First-principles data

compound & space group & case & method & remark & formation energy [eV] \\
\hline
tetragonal Ag$_{9}$GaIn$_{2}$ & P4/mmm & neutral indium vacancy (VIn), 24-atom host supercell, chemical potentials taken from the elemental phases & DFT-LDA & doubtful: it includes the strain energy of another functional's geometry & 1.67 \\
Mg2Au & Pnma & neutral Au-on-Mg antisite (site 2 of 2), 24-atom cell, Au-rich & hybrid DFT (HSE06) & doubtful: it includes the strain energy of another functional's geometry & -0.90 \\
orthorhombic Ta$_{7}$W$_{5}$ & Cmmm & neutral tantalum vacancy (VTa) (next to 7 Ta and 7 W), W-rich environment, 24 atoms per supercell & DFT (PBEsol) & - & 4.07 \\
trigonal CN$_{2}$Ta$_{6}$ & P-3m1 & neutral carbon-on-nitrogen antisite defect (CN), 36-atom host supercell, chemical potentials taken from the elemental phases & r2SCAN+SOC & doubtful: it includes the strain energy of another functional's geometry & 0.31 \\
NbCuAl2 & P4/mmm & neutral Cu vacancy, 32-atom cell, from the pure elements & DFT (PBEsol) & - & 1.77 \\
tetragonal Al$_{2}$AuZr & P4/mmm & neutral aluminum vacancy (VAl), 32-atom host supercell, chemical potentials taken from the elemental phases & hybrid DFT (HSE06) & doubtful: it includes the strain energy of another functional's geometry & 2.22 \\
hexagonal diindium selenide & P6$_{3}$/mmc & neutral selenium vacancy (VSe), In-rich environment, 24 atoms per supercell & PET-OMAD-S (machine-learned potential) & - & 0.82 \\
monoclinic As$_{5}$Ga$_{5}$InP & Pm & neutral gallium vacancy (VGa) (site 2 of 5), 24-atom host supercell, chemical potentials taken from the elemental phases & DFT (r2SCAN) & doubtful & 3.60 \\
rhombohedral Al$_{4}$AuCaGe$_{2}$ & R-3m & neutral germanium-on-gold antisite defect (GeAu), 32-atom host supercell, chemical potentials taken from the elemental phases & DFT (PBEsol) & - & 1.86 \\
tetragonal CoSi$_{2}$Ti$_{2}$ & P4/mbm & neutral cobalt-on-silicon antisite defect (CoSi), 30-atom host supercell, chemical potentials taken from the elemental phases & hybrid DFT (HSE06) & doubtful: it includes the strain energy of another functional's geometry & 2.84 \\
orthorhombic ordered Hf$_{0.25}$Zr$_{0.75}$ & Pmm2 & neutral zirconium self-interstitial (Zr$_{i}$), Zr-rich environment, 32 atoms per supercell & r2SCAN+SOC & doubtful: it includes the strain energy of another functional's geometry & 3.10 \\
La2AlGe2 & P4/mbm & neutral H interstitial, 30-atom cell, from the pure elements & SevenNet-0 (machine-learned potential) & - & -0.51 \\
monoclinic Al$_{3}$GaN$_{3}$P & Cm & neutral oxygen interstitial (O$_{i}$), 32-atom host supercell, chemical potentials taken from the elemental phases & r2SCAN+D4 & - & -1.24 \\
trigonal AlCoFe & P3m1 & neutral iron-on-cobalt antisite defect (FeCo) (8-fold site), 36-atom host supercell, chemical potentials taken from the elemental phases & hybrid DFT (HSE06) & doubtful: it includes the strain energy of another functional's geometry & -0.47 \\
trigonal Au$_{3}$C$_{6}$KN$_{6}$Ni & P312 & neutral nitrogen-on-carbon antisite defect (NC), 34-atom host supercell, chemical potentials taken from the elemental phases & vdW-DF2 & doubtful: it includes the strain energy of another functional's geometry & 0.94 \\
PtAuAg2 & Pmm2 & neutral Ag vacancy (next to 6 Ag, 4 Au and 2 Pt), 32-atom cell, from the pure elements & vdW-DF3-opt2 & doubtful: it includes the strain energy of another functional's geometry & 1.09 \\
tetragonal PdPt$_{3}$Si$_{4}$Sr$_{2}$ & P-4m2 & neutral palladium-on-silicon antisite defect (PdSi) (site 1 of 3), 30-atom host supercell, chemical potentials taken from the elemental phases & SOGGA & doubtful: it includes the strain energy of another functional's geometry & 1.11 \\
monoclinic ordered Mg$_{0.4}$Zn$_{0.6}$S$_{0.8}$Se$_{0.2}$ & Cm & neutral zinc vacancy (VZn) (next to 4 S), 30-atom host supercell, chemical potentials taken from the elemental phases & DFT (PBEsol) & doubtful & 4.38 \\
orthorhombic MoS$_{6}$Se$_{2}$Ta$_{3}$ & Imm2 & neutral selenium self-interstitial (Se$_{i}$), 24-atom host supercell, chemical potentials taken from the elemental phases & DFT (r2SCAN) & doubtful: it includes the strain energy of another functional's geometry & 2.28 \\
tetragonal Ca$_{2}$Pt$_{4}$Si$_{3}$Zn & P-4m2 & neutral calcium-on-zinc antisite defect (CaZn), 40-atom host supercell, chemical potentials taken from the elemental phases & WC & doubtful: it includes the strain energy of another functional's geometry & 0.42 \\
hexagonal Hf$_{3}$In$_{3}$Ti$_{2}$ & P6$_{3}$/mcm & neutral indium vacancy (VIn), 32-atom host supercell, chemical potentials taken from the elemental phases & MS-PBEl & doubtful: it includes the strain energy of another functional's geometry & 3.08 \\
tetragonal Pt$_{9}$SbSn$_{2}$ & P4/mmm & neutral nitrogen interstitial (N$_{i}$), 24-atom host supercell, chemical potentials taken from the elemental phases & DFT (PBEsol) & - & 3.74 \\
trigonal ordered In$_{0.5}$Al$_{0.5}$P$_{0.75}$As$_{0.25}$ & P3m1 & neutral aluminum vacancy (VAl) (next to 1 As and 3 P), 32-atom host supercell, chemical potentials taken from the elemental phases & DFT (PBEsol) & - & 4.48 \\
Ta2NbIr & P42/mmc & neutral Ir vacancy, 32-atom cell, from the pure elements & r2SCAN+SOC & doubtful: it includes the strain energy of another functional's geometry & 6.08 \\
rhombohedral ordered In$_{0.125}$Ga$_{0.375}$Al$_{0.5}$P & R3m & neutral gallium-on-aluminum antisite defect (GaAl) (site 1 of 4), 48-atom host supercell, chemical potentials taken from the elemental phases & DFT (PBEsol) & - & 0.36 \\
tetragonal Ba$_{3}$O$_{7}$Ru$_{2}$ & I4/mmm & neutral ruthenium vacancy (VRu), 24-atom host supercell, chemical potentials taken from the elemental phases & hybrid DFT (HSE06) & doubtful: it includes the strain energy of another functional's geometry & 3.63 \\
orthorhombic Ga$_{4}$O$_{7}$Sr & Pmn2$_{1}$ & neutral gallium vacancy (VGa) (site 1 of 2), 48-atom host supercell, chemical potentials taken from the elemental phases & DFT-LDA & doubtful: it includes the strain energy of another functional's geometry & 8.35 \\
Zr4C3Si & P63/mmc & neutral H interstitial, 64-atom cell, from the pure elements & r2SCAN+D3(BJ)-ATM & - & 0.16 \\
tetragonal CaCoIrSi$_{2}$ & I-4m2 & neutral oxygen interstitial (O$_{i}$), 25-atom host supercell, chemical potentials taken from the elemental phases & r2SCAN+rVV10 & - & -1.83 \\
RbKMg2Bi2 & P4mm & neutral Rb vacancy, 24-atom cell, from the pure elements & hybrid DFT (HSE06) & doubtful: it includes the strain energy of another functional's geometry & 1.88 \\
Mo5CuAl2 & P-4m2 & neutral Cu vacancy, 32-atom cell, from the pure elements & DFT (r2SCAN) & - & 1.42 \\
triclinic Al$_{3}$Au$_{8}$La$_{3}$ & P-1 & neutral gold vacancy (VAu) (site 1 of 4), 28-atom host supercell, chemical potentials taken from the elemental phases & DFT (r2SCAN) & - & 1.11 \\